When a boron-on-silicon substitution in disilicon dinitride oxide (#36) (charge +1, spin 1, about C1 symmetry, nucleus: O with 1 B at 1.42 Å and 1 Si at 1.64 Å, 2.49 Å from the atom with the most spin) is calculated with HSE06, the isotropic ¹⁷O hyperfine constant A_iso is -12.9 MHz, the A_dip(¹⁷O) (A∥ = A_iso + 2A_dip) is 3.68 MHz, the electric quadrupole interaction constant eQV_zz/h of O-17 is -6.65 MHz, the quadrupole asymmetry parameter is 0.16, the N↑ − N↓ in the atom's Voronoi cell is 0.081 electrons and the s-orbital spin population in the atom's PAW sphere is 0.004 electrons. When a manganese-on-hafnium substitution in monoclinic hafnium(IV) oxide (#14) (charge +2, spin 5/2, about C1 symmetry, nucleus: O with 3 Hf at 2.14 to 2.20 Å, 2.92 Å from the atom with the most spin) is calculated with PBEsol on HSE06 geometries, the isotropic ¹⁷O hyperfine constant A_iso is -5.17 MHz, the A_dip(¹⁷O) (A∥ = A_iso + 2A_dip) is -17.1 MHz, the electric quadrupole interaction constant eQV_zz/h of O-17 is -7.78 MHz and the N↑ − N↓ in the atom's Voronoi cell is 0.550 electrons. We ran HSE06 on a niobium-on-silicon substitution in quartz (silicon(IV) oxide) (#154) (charge -1, spin 1, about C2 symmetry, nucleus: O with 1 Si at 1.58 Å and 1 Nb at 2.02 Å, 2.02 Å from the atom with the most spin, mean of 2 alike) and found that its isotropic ¹⁷O hyperfine constant A_iso is 2.27 MHz, its A_dip(¹⁷O) (A∥ = A_iso + 2A_dip) is 2.94 MHz, its electric quadrupole interaction constant eQV_zz/h of O-17 is -2.83 MHz, its quadrupole asymmetry parameter is 0.48, its N↑ − N↓ in the atom's Voronoi cell is 0.104 electrons and its Np↑ − Np↓ in the atom's PAW sphere is 0.037 electrons. When an aluminum vacancy in corundum (aluminum(III) oxide) (charge 0, spin 3/2, about C3 symmetry, nucleus: O with 3 Al at 1.87 to 1.94 Å, with the most spin, mean of 3 alike) is calculated with PBEsol on HSE06 geometries (remark: the ground state is unsure), the isotropic ¹⁷O hyperfine constant A_iso is -8.78 MHz, the A_dip(¹⁷O) (A∥ = A_iso + 2A_dip) is -30.3 MHz, the electric quadrupole interaction constant eQV_zz/h of O-17 is -8.73 MHz and the N↑ − N↓ in the atom's Voronoi cell is 0.592 electrons. We ran r²SCAN on HSE06 geometries on a carbon-on-oxygen substitution in monoclinic zirconium(IV) oxide (charge -1, spin 1/2, on the O site with 4 Zr at a mean 2.21 Å, about C1 symmetry, nucleus: O with 3 Zr at 2.05 to 2.17 Å, 2.96 Å from the atom with the most spin) (remark: this charge is never the stable one; in a test radical the isotropic part was over 25% off the all-electron value) and found that its isotropic ¹⁷O hyperfine constant A_iso is -7.59 MHz and its A_dip(¹⁷O) (A∥ = A_iso + 2A_dip) is -3.71 MHz. We ran HSE06 on Sn on Zn's site next to a vacancy of Zn in wurtzite ZnO (P63mc) (charge +1, spin 1/2, about C1 symmetry, nucleus: O with 3 Zn at 2.00 to 2.01 Å, with the most spin) and found that its isotropic ¹⁷O hyperfine constant A_iso is -54.8 MHz, its A_dip(¹⁷O) (A∥ = A_iso + 2A_dip) is -126 MHz, its electric quadrupole interaction constant eQV_zz/h of O-17 is -13.3 MHz, its quadrupole asymmetry parameter is 0.03, its N↑ − N↓ in the atom's Voronoi cell is 0.864 electrons and its s-orbital spin population in the atom's PAW sphere is 0.013 electrons.